Simulation summary

Q: What does HSE06-D3(BJ)//r2SCAN+rVV10 give for the reaction [C2H5O]* + MoCl5 → Cl* + [C2H5O]MoCl4 at a full inhibitor layer of ethanol (bound by EtOH + OH* → C2H5O* + H2O; 3.4 per nm²) on amorphous MoO3 with 4.1 OH/nm² (model of the native oxide on Mo) (1.46 nm² surface unit cell) (remark: not checked against measurements; one patch of a glass that a learned potential made)?
A: The reaction energy from the separated reactants to the separated products is -0.18 eV.

Q: What does r2SCAN+rVV10 give for the reaction O-MoCl4* + GeH4 → O-MoHCl3* + GeH3Cl (ligand swap with a co-reactant; following O-H* + MoCl5 → O-MoCl4* + HCl; the grafted Mo is bonded to one O of the surface) on low-cristobalite SiO2(101) with 4.9 single silanol groups per square nanometre (surface cell area 1.63 nm²) (remark: not checked against measurements)?
A: The activation energy with respect to the adsorbed reactant is 0.75 eV, the apparent activation energy (TS relative to the separated reactants) is 0.58 eV, the Ea,rev (from adsorbed products) is 0.80 eV and the overall barrier height, largest energy difference between any state and a later, higher one, counting desorption is 0.75 eV.

Q: What does DFT-r2SCAN give for an O atom (bonded to 1 In and 3 Zn; 3.56 Å from the defect) at an O vacancy holding two H (charge 0; as two H on metals; the missing O was bonded to 2 In and 1 Ga; nearest metals Ga at 1.8 Å, In at 2.1 Å, Zn at 3.0 Å, In at 3.2 Å and Zn at 3.4 Å) in amorphous In-Ga-Zn oxide (In:Ga:Zn = 5:1:6) (remark: such values missed their lab check; a learned potential made the glass; includes a lasting rearrangement of the glass)?
A: The ¹⁷O quadrupolar coupling constant C_Q is 1.72 MHz and the quadrupole asymmetry parameter η is 0.82.

Task: estimate the DFT-r2SCAN result for C-doped Rh Σ5 (210)[001] symmetric tilt grain boundary (fcc) (interstitial site of lowest energy, 1 impurity atom per 0.81 nm²) (remark: this method missed its lab check).
Answer: solute binding energy relative to an interstitial site in bulk Rh, negative if bound -1.05 eV

Task: estimate the DD-r2SCAN result for the V_Ge-C_Ge complex in germanium (Ge) (total magnetic moment 1 μB for q = -1 and 2 μB for q = -2) (remark: the spin is unsure; depends on the cell's size; such values missed their lab check).
Answer: energy released on relaxing charge state -1 from the equilibrium geometry of charge state -2 to its own 0.04 eV, mean number of phonons emitted (Huang–Rhys factor) on relaxing in charge state -1 from the charge -2 geometry 4.1, effective vibrational quantum ħΩ at charge -1 along the generalized coordinate Q between charge states -1 and -2 9 meV, energy released on relaxing charge state -2 from the equilibrium geometry of charge state -1 to its own 0.06 eV, mean number of phonons emitted (Huang–Rhys factor) on relaxing in charge state -2 from the charge -1 geometry 6.1 and effective vibrational quantum ħΩ at charge -2 along the generalized coordinate Q between charge states -1 and -2 9 meV

Task: estimate the r2SCAN on r2SCAN+rVV10 geometries result for one Ne atom in Al2O3 with an amorphous structure (at the bottleneck found in one amorphous cell, encircled by 5 Al and 5 O atoms, centered 1.81 Å from the closest unperturbed network atom, Ne and Al making the closest contact at 2.17 Å) (remark: not checked against measurements; a learned potential made the glass; bonds of the glass change).
Answer: gas permeation barrier, taken as the maximum insertion energy along the easiest path through the glass with respect to the free gas 3.29 eV and bottleneck energy of the easiest diffusion path through the glass, relative to the most stable site 3.15 eV

Q: What does r2SCAN-D4//ωB97X-D3(BJ) give for gas-phase ion-pair production with cation rearrangement (e⁻ + W(CF3)F5 → W(CF3)F4⁺ + F⁻ + e⁻) (remark: not checked against measurements)?
A: The thermochemical threshold Eth(0 K) is 10.10 eV.

Task: estimate the HSE06 + transition-state theory with a kT/h prefactor result for an O monovacancy near the interface of ZnO(11-20) capped with amorphous Al2O3 (2.3 Å into the ZnO from interface 1, total charge +1, reaction: H in the O vacancy → the vacancy + H on a nearby anion) (remark: one path at one site in one model; the products have a lower arrangement; not checked against measurements).
Answer: log10 of the backward rate constant in s⁻¹, including ZPE correction, at 125 °C 8.8 and log10 of the backward rate constant in s⁻¹, including ZPE correction, at 400 °C 10.7